Computed values

## the aqueous cleavage of the Si-N bond of Si(NHSiH3)2(NH2)-NH2 (a cluster model of silicon nitride) by HF with H3O⁺, 3 further explicit waters, etchant at 1 mol/L, its parts already together, associative path
ωB97M-V/SMD//B3LYP-D4 results
remark: this method missed its lab check; rough, as its top isn't a saddle; ωB97M-V's Si-N barriers are far below those from measured etch rates
gas-phase electronic part of the Gibbs energy barrier at 25 °C: 10.8 kJ/mol
continuum solvation part of the Gibbs energy barrier at 25 °C: 46.3 kJ/mol
zero-point part of the Gibbs energy barrier at 25 °C: -15.2 kJ/mol
thermal enthalpy part of the Gibbs energy barrier at 25 °C: 4.1 kJ/mol
entropic (-TΔS) part of the Gibbs energy barrier at 25 °C: -11.6 kJ/mol

## the aqueous cleavage of the Si-O bond of Si(OH)3-OAl(OH)3⁻ (a cluster model of a silicate of Al) by water (helped by H3PO4), 3 further explicit waters, etchant at 1 mol/L, associative path
ωB97M-V/SMD//B3LYP-D4 results
remark: this method missed its lab check; the metal has fewer neighbors than in many solids, so may react far more easily than its film; the metal may hold too few waters; forms with a further bridge, which can be much lower, were left out
gas-phase electronic part of the Gibbs energy barrier at 25 °C: 18.5 kJ/mol
continuum solvation part of the Gibbs energy barrier at 25 °C: 49.3 kJ/mol
zero-point part of the Gibbs energy barrier at 25 °C: 0.7 kJ/mol
thermal enthalpy part of the Gibbs energy barrier at 25 °C: -4.8 kJ/mol
entropic (-TΔS) part of the Gibbs energy barrier at 25 °C: 9.4 kJ/mol

## the aqueous cleavage of the Ge-Ge bond of Ge(GeH3)2(OH)-GeH3 (a cluster model of germanium) by F⁻ with NH4⁺, 3 further explicit waters, etchant at 1 mol/L, its parts already together, direct path with no adduct
ωB97M-V/SMD//B3LYP-D4 results
remark: this method missed its lab check; ωB97M-V's barriers for Ge and SiGe are far above those from measured etch rates
gas-phase electronic part of the Gibbs energy barrier at 25 °C: 54.1 kJ/mol
continuum solvation part of the Gibbs energy barrier at 25 °C: 27.1 kJ/mol
zero-point part of the Gibbs energy barrier at 25 °C: -6.9 kJ/mol
thermal enthalpy part of the Gibbs energy barrier at 25 °C: -0.9 kJ/mol
entropic (-TΔS) part of the Gibbs energy barrier at 25 °C: 57.5 kJ/mol

## aqueous H3PO4 attack on the In-O bond joining In(OH)2(H2O) and OSn(OH)3 in a cluster model of an In/Ga/Zn/Sn oxide like IGZO or ITO, with 3 extra explicit water molecules and 1 M etchant, route where the new group first attaches to the metal
ωB97M-V/SMD//B3LYP-D4 results
remark: this method missed its lab check; the metal has fewer neighbors than in many solids, so may react far more easily than its film; the metal may hold too few waters; ωB97M-V's barriers on metals are below measured ones; forms with a further bridge, which can be much lower, were left out
gas-phase electronic part of the Gibbs energy barrier at 25 °C: -136.4 kJ/mol
zero-point part of the Gibbs energy barrier at 25 °C: -4.0 kJ/mol
thermal enthalpy part of the Gibbs energy barrier at 25 °C: -1.8 kJ/mol
entropic (-TΔS) part of the Gibbs energy barrier at 25 °C: 2.7 kJ/mol

## the aqueous cleavage of the Si-O bond of SiF3-OSi(OH)3 (a cluster model of SiO2) by water, 1 further explicit water, in pure water, associative path
ωB97M-V/SMD//B3LYP-D4 results
remark: this method missed its lab check; the vibrations don't confirm a saddle
gas-phase electronic part of the Gibbs energy barrier at 25 °C: 25.5 kJ/mol
continuum solvation part of the Gibbs energy barrier at 25 °C: -30.9 kJ/mol
zero-point part of the Gibbs energy barrier at 25 °C: 10.0 kJ/mol
thermal enthalpy part of the Gibbs energy barrier at 25 °C: -6.5 kJ/mol
entropic (-TΔS) part of the Gibbs energy barrier at 25 °C: 51.4 kJ/mol

## aqueous reaction Si(NHSiH3)2(NH2)-NH2 + H2F3⁻ (Si–N scission, SiN_x cluster model), associative pathway, 3 additional explicit waters, etchant concentration 1 mol/L
ωB97M-V/SMD//B3LYP-D4 results
remark: this method missed its lab check; another path, with a much lower barrier, may be taken instead; a deeper minimum may come first, from which it would be higher; ωB97M-V's Si-N barriers are far below those from measured etch rates
gas-phase electronic part of the Gibbs energy barrier at 25 °C: 15.0 kJ/mol
continuum solvation part of the Gibbs energy barrier at 25 °C: 29.4 kJ/mol
zero-point part of the Gibbs energy barrier at 25 °C: -14.6 kJ/mol
thermal enthalpy part of the Gibbs energy barrier at 25 °C: 5.1 kJ/mol
entropic (-TΔS) part of the Gibbs energy barrier at 25 °C: -12.5 kJ/mol

## the aqueous cleavage of the Si-H bond of SiH(NH2)2-H (a cluster model of hydrogen-rich nitride or polysilazane) by OH⁻, 3 further explicit waters, etchant at 1 mol/L, associative path
ωB97M-V/SMD//B3LYP-D4 results
remark: this method missed its lab check
gas-phase electronic part of the Gibbs energy barrier at 25 °C: -43.0 kJ/mol
continuum solvation part of the Gibbs energy barrier at 25 °C: 26.4 kJ/mol
zero-point part of the Gibbs energy barrier at 25 °C: 16.2 kJ/mol
thermal enthalpy part of the Gibbs energy barrier at 25 °C: -8.0 kJ/mol
entropic (-TΔS) part of the Gibbs energy barrier at 25 °C: 66.4 kJ/mol

## oxidation of the Cd–Te bond in the CdTe cluster model Cd(OH)(H2O)2-TeH by Br2 in aqueous solution, stepwise oxidative pathway, 1 M etchant, 3 added explicit waters
ωB97M-V/SMD//B3LYP-D4 results
remark: this method missed its lab check; rough, as its top isn't a saddle; the metal has fewer neighbors than in many solids, so may react far more easily than its film; the metal may hold too few waters; ωB97M-V's barriers on metals are below measured ones
gas-phase electronic part of the Gibbs energy barrier at 25 °C: -168.7 kJ/mol
continuum solvation part of the Gibbs energy barrier at 25 °C: 103.9 kJ/mol
zero-point part of the Gibbs energy barrier at 25 °C: 12.1 kJ/mol
thermal enthalpy part of the Gibbs energy barrier at 25 °C: -7.2 kJ/mol
entropic (-TΔS) part of the Gibbs energy barrier at 25 °C: 71.8 kJ/mol